With r2SCAN+D3(BJ)-ATM, we obtain for SrCaTi2F12 [R-3m] a highest zone-centre vibration of the computed cell of 645.0 cm⁻¹.
With SevenNet-l3i5 (machine-learned potential), we obtain for Cs2Zn7CdP2As4 [Fmm2] a highest zone-centre vibration of the computed cell of 215.0 cm⁻¹ and an energy of mixing from CsZn4PAs2 and CsCd4PAs2 in the P4/mmm structure of 6.846 meV/atom.
With LDA, we obtain for Sr2HfZrO6 [P4/m] a highest zone-centre vibration of the computed cell of 794.9 cm⁻¹.
Calculations on LaScO2S [Cmcm] with SevenNet-0 (machine-learned potential) yield a highest zone-centre vibration of the computed cell of 610.3 cm⁻¹.